compound  case  method  result
α-Al2O3  P at the O position (PO), charge -1  HSE06  d(P–Al) for the 2 closest Al atoms 2.08 Å; force constant k of the P–Al stretch (2 nearest Al atoms) 20.2 eV/Å²; 3rd to 4th shortest P–Al interatomic distance 2.16 Å; radial force constant per pair for the 3rd to 4th shortest P–Al distances 14.6 eV/Å²
2H-AlN  P at an interstitial site (P_i), charge -1  r2SCAN  d(P–Al) for the 3rd nearest Al atom 2.42 Å; spring constant for stretching between phosphorus and the 3rd closest aluminum atom 3.1 eV/Å²; d(P–Al) for the 4th nearest Al atom 2.44 Å; k_stretch(P–Al) for the 4th nearest Al 3.1 eV/Å²